Computed values

formula  space group  method  remark  result
BiGe₂La₄  I-42d  r2SCAN  -  intermediate principal plasma energy normalized to the largest 0.68; α_sol (flat surface) 55 %; daylight transmittance at a film thickness of 10 nm 32 %; plasmonic quality factor −ε1/ε2 at 633 nm 0.00; R(633 nm) 41 %; ΔR between polarizations at 633 nm 1 points
AlCo₄Fe  C2/m  r2SCAN  -  intermediate principal plasma energy normalized to the largest 0.93; α_sol (flat surface) 36 %; plasmonic quality factor −ε1/ε2 at 1064 nm 0.83; R(1064 nm) 74 %; ΔR between polarizations at 1064 nm 12 points
Nb₄Si₅V₂  Ibam  r2SCAN  -  intermediate principal plasma energy normalized to the largest 0.86; α_sol (flat surface) 44 %; daylight transmittance at a film thickness of 200 nm 0.00 %; plasmonic quality factor −ε1/ε2 at 555 nm 0.00; R(555 nm) 49 %; ΔR between polarizations at 555 nm 5 points
N₂Sc₃Si  P6₃/mmc  r2SCAN  -  intermediate principal plasma energy normalized to the largest 1; α_sol (flat surface) 48 %; daylight transmittance at a film thickness of 10 nm 37 %; plasmonic quality factor −ε1/ε2 at 532 nm 0.049; R(532 nm) 46 %; ΔR between polarizations at 532 nm 18 points
C₅Hf₄Zr  I4/m  r2SCAN  -  intermediate principal plasma energy normalized to the largest 1; α_sol (flat surface) 52 %; daylight transmittance at a film thickness of 10 nm 33 %; plasmonic quality factor −ε1/ε2 at 633 nm 0.00; R(633 nm) 45 %; ΔR between polarizations at 633 nm 0 points
Fe5Co6Al  P-3m1  r2SCAN  -  intermediate principal plasma energy normalized to the largest 1; α_sol (flat surface) 39 %; daylight transmittance at a film thickness of 200 nm 0.00 %; plasmonic quality factor −ε1/ε2 at 555 nm 0.01; R(555 nm) 54 %; ΔR between polarizations at 555 nm 1 points
C₃Ta₂Zr  Immm  r2SCAN  -  intermediate principal plasma energy normalized to the largest 0.97; α_sol (flat surface) 40 %; daylight transmittance at a film thickness of 10 nm 58 %; plasmonic quality factor −ε1/ε2 at 633 nm 0.59; R(633 nm) 51 %; ΔR between polarizations at 633 nm 5 points
Co₂In₄Sc₅  Pbam  r2SCAN  -  intermediate principal plasma energy normalized to the largest 0.67; α_sol (flat surface) 46 %; daylight transmittance at a film thickness of 10 nm 25 %; plasmonic quality factor −ε1/ε2 at 633 nm 0.00; R(633 nm) 52 %; ΔR between polarizations at 633 nm 3 points
Fe3Ni2  P4/mmm  r2SCAN+rVV10  -  intermediate principal plasma energy normalized to the largest 1; α_sol (flat surface) 35 %; daylight transmittance at a film thickness of 10 nm 18 %; plasmonic quality factor −ε1/ε2 at 633 nm 0.10; R(633 nm) 61 %; ΔR between polarizations at 633 nm 8 points
As₂Hf  Pnma  r2SCAN  -  intermediate principal plasma energy normalized to the largest 0.93; α_sol (flat surface) 48 %; daylight transmittance at a film thickness of 10 nm 20 %; plasmonic quality factor −ε1/ε2 at 633 nm 0.00; R(633 nm) 50 %; ΔR between polarizations at 633 nm 3 points
Pr2BiN  P4/nmm  r2SCAN  only rough, in a semimetal  intermediate principal plasma energy normalized to the largest 0.93
CaNi₅  P6/mmm  r2SCAN  -  intermediate principal plasma energy normalized to the largest 0.87; α_sol (flat surface) 36 %; daylight transmittance at a film thickness of 200 nm 0.00 %; plasmonic quality factor −ε1/ε2 at 555 nm 0.48; R(555 nm) 61 %; ΔR between polarizations at 555 nm 6 points
Hf₂Pt₃  I4/mmm  r2SCAN+rVV10  -  intermediate principal plasma energy normalized to the largest 1; α_sol (flat surface) 51 %; daylight transmittance at a film thickness of 10 nm 43 %; plasmonic quality factor −ε1/ε2 at 633 nm 0.00; R(633 nm) 31 %; ΔR between polarizations at 633 nm 1 points
L10 FePd  -  r2SCAN  -  intermediate principal plasma energy normalized to the largest 0.96; α_sol (flat surface) 35 %; daylight transmittance at a film thickness of 10 nm 23 %; plasmonic quality factor −ε1/ε2 at 633 nm 0.38; R(633 nm) 63 %; ΔR between polarizations at 633 nm 8 points
Al₆FeGa₂  P-62m  r2SCAN  -  intermediate principal plasma energy normalized to the largest 0.43; α_sol (flat surface) 33 %; daylight transmittance at a film thickness of 10 nm 6.3 %; plasmonic quality factor −ε1/ε2 at 555 nm 0.00; R(555 nm) 68 %; ΔR between polarizations at 555 nm 2 points
Nb₅Si₃  I4/mcm  r2SCAN  -  intermediate principal plasma energy normalized to the largest 0.95; α_sol (flat surface) 43 %; daylight transmittance at a film thickness of 10 nm 24.8 %; plasmonic quality factor −ε1/ε2 at 555 nm 0.00; R(555 nm) 50 %; ΔR between polarizations at 555 nm 0 points
Te₅Ti  Cmcm  r2SCAN  -  intermediate principal plasma energy normalized to the largest 0.97; α_sol (flat surface) 49 %; daylight transmittance at a film thickness of 10 nm 31 %; plasmonic quality factor −ε1/ε2 at 633 nm 0.00; R(633 nm) 47 %; ΔR between polarizations at 633 nm 25 points
ThRe2Al10  Cmcm  r2SCAN  -  intermediate principal plasma energy normalized to the largest 0.85; α_sol (flat surface) 44 %; daylight transmittance at a film thickness of 10 nm 13 %; plasmonic quality factor −ε1/ε2 at 532 nm 0.00; R(532 nm) 59 %; ΔR between polarizations at 532 nm 9 points
Sn2Te3  R-3m  r2SCAN+rVV10  -  intermediate principal plasma energy normalized to the largest 1; α_sol (flat surface) 50 %; daylight transmittance at a film thickness of 10 nm 36 %; plasmonic quality factor −ε1/ε2 at 1550 nm 0.88; R(1550 nm) 76 %; ΔR between polarizations at 1550 nm 10 points
Mn₂NiTe₄  Fd-3m  r2SCAN  -  intermediate principal plasma energy normalized to the largest 1; α_sol (flat surface) 51 %; daylight transmittance at a film thickness of 10 nm 37 %; plasmonic quality factor −ε1/ε2 at 532 nm 0.00; R(532 nm) 44 %; ΔR between polarizations at 532 nm 0 points
Mg₈Pb  I4/mmm  r2SCAN  -  intermediate principal plasma energy normalized to the largest 0.89; α_sol (flat surface) 14 %; daylight transmittance at a film thickness of 10 nm 21 %; plasmonic quality factor −ε1/ε2 at 633 nm 2.24; R(633 nm) 87 %; ΔR between polarizations at 633 nm 1 points
CaPd4Te2  P42/mnm  r2SCAN  -  intermediate principal plasma energy normalized to the largest 0.31; α_sol (flat surface) 50 %; daylight transmittance at a film thickness of 10 nm 29 %; plasmonic quality factor −ε1/ε2 at 633 nm 0.00; R(633 nm) 51 %; ΔR between polarizations at 633 nm 4 points
AlB2-type Al₂Th  -  r2SCAN  -  intermediate principal plasma energy normalized to the largest 1; α_sol (flat surface) 39 %; daylight transmittance at a film thickness of 200 nm 0.00 %; plasmonic quality factor −ε1/ε2 at 555 nm 0.03; R(555 nm) 57 %; ΔR between polarizations at 555 nm 10 points
TaW₄  R-3m  r2SCAN  -  intermediate principal plasma energy normalized to the largest 1; α_sol (flat surface) 38 %; daylight transmittance at a film thickness of 200 nm 0.00 %; plasmonic quality factor −ε1/ε2 at 555 nm 0.00; R(555 nm) 54 %; ΔR between polarizations at 555 nm 1 points
La₃SrTe₄  Cmmm  r2SCAN+rVV10  -  intermediate principal plasma energy normalized to the largest 0.88; α_sol (flat surface) 59 %; plasmonic quality factor −ε1/ε2 at 300 nm 0.00
AgBaMg₄  Pmma  r2SCAN  -  intermediate principal plasma energy normalized to the largest 0.86; α_sol (flat surface) 29 %; daylight transmittance at a film thickness of 10 nm 28 %; plasmonic quality factor −ε1/ε2 at 300 nm 1.35; R(300 nm) 63 %; ΔR between polarizations at 300 nm 5 points
In₂OTi₆  C2/m  r2SCAN  -  intermediate principal plasma energy normalized to the largest 0.78; α_sol (flat surface) 46 %; daylight transmittance at a film thickness of 200 nm 0.00 %; plasmonic quality factor −ε1/ε2 at 555 nm 0.00; R(555 nm) 51 %; ΔR between polarizations at 555 nm 4 points
N₂SiTi₃  P6₃/mmc  r2SCAN  -  intermediate principal plasma energy normalized to the largest 1; α_sol (flat surface) 35 %; daylight transmittance at a film thickness of 10 nm 24 %; plasmonic quality factor −ε1/ε2 at 532 nm 0.45; R(532 nm) 60 %; ΔR between polarizations at 532 nm 7 points
As₂NiSr  Cmcm  r2SCAN+rVV10  -  intermediate principal plasma energy normalized to the largest 0.83; α_sol (flat surface) 45 %; daylight transmittance at a film thickness of 10 nm 36.6 %
Bi₂MgSn  I-42d  r2SCAN+rVV10  only rough, in a semimetal  intermediate principal plasma energy normalized to the largest 0.84
CoFe₃  P4/mmm  r2SCAN  -  intermediate principal plasma energy normalized to the largest 0.95; α_sol (flat surface) 38 %; daylight transmittance at a film thickness of 10 nm 24 %; plasmonic quality factor −ε1/ε2 at 250 nm 0.99; R(250 nm) 62 %; ΔR between polarizations at 250 nm 1 points
BiCSc₂  P6₃/mmc  r2SCAN  -  intermediate principal plasma energy normalized to the largest 1; α_sol (flat surface) 45 %; daylight transmittance at a film thickness of 200 nm 0.00 %; plasmonic quality factor −ε1/ε2 at 555 nm 0.00; R(555 nm) 50 %; ΔR between polarizations at 555 nm 16 points